Computed values

We ran r2SCAN meta-GGA on Sr₃Pd₃Al₈ in Immm, #71 and found that its reflectance (450 nm) is 54 %, its reflectance (550 nm) is 55 %, its reflectance (633 nm) is 59 % and its reflectance (650 nm) is 61 %.